Simulation summary

Task: estimate the scalar-relativistic ωB97M-V result for a neutral In atom interacting with a neutral La atom in vacuum (most stable electronic state found, E = 0 for the dissociated atoms) (remark: not checked against measurements).
Answer: E_int at R = 2.4 Å 0.355 eV, E_int at R = 2.6 Å -0.518 eV and E_int at R = 2.8 Å -1.005 eV

Q: What does PBEsol ΔSCF on r²SCAN+rVV10 geometries give for a surface O atom (bonded to 3 Al, and to Al of the adsorbate; 0.2 Å below the adsorbate-free surface's top heavy atom; one of 3 alike) beside intact adsorbed AlMe2(OiPr) on clean α-Al2O3(0001) surface (adsorbed at an areal density of 0.73/nm²) (remark: its lab check passed, but had no case like this; at best metastable, as a reacted form is lower)?
A: The O 1s core-level binding energy (CLBE, from the surface's pre-adsorption vacuum level, aligned to one measured peak) is 536.30 eV and the O 1s CLS relative to the substrate component is 0.84 eV.

Q: What does r2SCAN give for a Ga atom (bonded to 5 O; to 4 O without the defect; 2.38 Å from the defect) at interstitial H (charge -1; as a hydroxyl; nearest metals Ga at 2.4 Å, In at 2.8 Å, In at 2.8 Å, Ga at 2.9 Å and Zn at 2.9 Å) in amorphous InGaZnO4 of low density (5.53 g/cm³) (remark: such values missed their lab check; a learned potential made the glass; it may ionize in a larger cell; metals trap two of the electrons, and in HSE06 such forms are almost never as stable as charge +1; includes a lasting rearrangement of the glass)?
A: The gallium-71 quadrupolar coupling C_Q is 21.1 MHz and the EFG tensor asymmetry is 0.15.

Task: estimate the r2SCAN result for Al on the Si site in hafnium(IV) silicate (HfSiO4) [I4_1/amd, tetragonal] (net spin moment: 1 μB for charge 0, 0 μB for charge -1) (remark: the same atoms are lower as another defect).
Answer: ΔQ (0/-1) 1.05 amu^½ Å and largest atom displacement on changing charge state, 0/-1 0.03 Å

Task: estimate the r²SCAN+rVV10//rev-vdW-DF2 result for the reaction AlCpI2* → AlCpI* + I* on Al-terminated γ-TiAl(110) (remark: the same calculation in rev-vdW-DF2 missed its lab check; the barrier may be too low, as DFT didn't follow the whole path; the slab's lower magnetic state isn't used).
Answer: forward barrier Ea,fwd, referenced to the adsorbed reactant 0.86 eV and ETS relative to the gas-phase reactant -1.02 eV

Q: What does r²SCAN+rVV10 give for Pt(MeCp)Me3 adsorbed on a free monolayer of MoS2, with one top S in 16 missing (coverage 0.72 × 10¹⁴ cm⁻², molecular state) (remark: a bond of the surface opens)?
A: The Q_Bader(adsorbate), net is 0.00 e and the adsorption-induced vacuum level shift is -0.14 eV.

Q: What does RPBE//rev-vdW-DF2 give for Ru(C2H5)Cl(CO)3 on Ru(0001) (remark: the same calculation in rev-vdW-DF2 missed its lab check; a ligand is bound by another atom than usual)?
A: The formation energy w.r.t. Ru(s) + CH4(g) + H2O(g) + HCl(g) + H2(g) is 6.07 eV.

Q: What does PBE0-D3(BJ)//ωB97X-D3(BJ) give for the gas-phase dissociative ionization e⁻ + GeH2Br → GeH2⁺ (as loosely held pieces) + Br + 2 e⁻ (remark: not checked against measurements)?
A: The thermodynamic threshold energy at 0 K is 11.41 eV.

Q: What does r²SCAN with half a core hole give for an O atom (neighbours Zn at 1.93 Å (which has 4 O), Zn at 1.94 Å (4 O), Zn at 2.01 Å (4 O), Ga at 2.02 Å (5 O)) in amorphous In-Ga-Zn oxide (In:Ga:Zn = 1:2:1) (defect-free, quenched sample 4, 1 eV broadening, energy scale calibrated to ZnO's measured peak) (remark: not checked against measurements; a learned potential made the glass)?
A: The O K-edge absorption cross section at the 1st of 3 peaks is 1.12 Mb, the maximum cross-section σ_max of O K-edge absorption peak 2 of 3 is 1.11 Mb and the photoabsorption cross-section σ at the 3rd of 3 O K-edge peaks is 0.70 Mb.

Task: estimate the harmonic transition-state theory on rev-vdW-DF2 result for the reaction COOH* → CO* + OH* on Al/Rh-terminated RhAl(110) (remark: this method missed its lab check on barriers; the saddle is mainly another motion than the bond's breaking).
Answer: lg(k_fwd/s⁻¹) at 200 °C 7.7, lg(k_fwd/s⁻¹) at 300 °C 8.7, lg(k_fwd/s⁻¹) at 400 °C 9.4 and log10 of the reverse reaction rate per site in s⁻¹ at unit coverages and 300 °C -0.7

Q: What does LDA give for rutile TiO2 with 2 Sc for Ti and 1 O vacancy in 8 formula units (lowest arrangement found, stress-free, space group Imm2, the ideal rutile cell's axes a ≤ b) (remark: not checked against measurements; undoped rutile TiO2 comes out much too soft; includes local shifts around the defects)?
A: The mean polar displacement Δ_Ti along a is 0.048 Å, the mean Ti polar displacement along the b axis is 0.048 Å, the mean Ti polar displacement along the c axis is 0.000 Å and the ionic polarization calculated from formal charges is 6.5 μC/cm2.

Task: estimate the PBE0-D3(BJ)//ωB97X-D3(BJ) result for the gas-phase dissociation SbHBr2 → SbBr2 + H (remark: not checked against measurements).
Answer: BDE at 0 K 2.47 eV